DFT results

MnTi2S6 (C2/m) was studied in r²SCAN+rVV10, where its largest atomic moment equals 2.93 μB, its magnetisation equals 0.00 T and its lead of parallel spins over the best other order equals -1 meV per magnetic atom.
Within r²SCAN+rVV10, InGeTe (R-3m, no. 166) (remark: without scattering by electrons) is found to have a lattice thermal conductivity along a at 300 K by the Boltzmann equation in r2SCAN of 13.39 W/(m K), a lattice thermal conductivity along b at 300 K by the Boltzmann equation in r2SCAN of 13.39 W/(m K), a lattice thermal conductivity along c at 300 K by the Boltzmann equation in r2SCAN of 1.70 W/(m K), a mean lattice thermal conductivity with one isotope of each element at 300 K by the Boltzmann equation in r2SCAN of 10.01 W/(m K) and a lattice thermal conductivity in its best direction at 300 K by the Boltzmann equation in r2SCAN of 13.39 W/(m K).
Within r²SCAN+U, Cu3SiO5 (C2/m) is found to have a shear modulus of 43 GPa and a Young's modulus of 116 GPa.
orthorhombic NdNiO3 was studied in DFT (r2SCAN), where its formation energy equals -2.45 eV/atom.